First-principles data

[DFT (r2SCAN)] a-InGaZnO4, Ga atom (bonded to 4 O; 3.97 Å from the defect) at interstitial H (charge +1; as a hydroxyl; nearest metals Zn at 2.5 Å, Ga at 2.5 Å, In at 2.6 Å, Zn at 2.6 Å and In at 2.9 Å) (remark: not checked against measurements; a learned potential made the glass; includes a lasting rearrangement of the glass; without the cell's charged background, about 0.2 eV higher per unit of positive charge; with the core hole its sign may differ): initial-state Ga 1s core-level shift (CLS) from the mean Ga binding energy in the defect-free film = 0.17 eV, ΔE_B(Ga 1s, initial state) with respect to the same site in the defect-free cell = 0.03 eV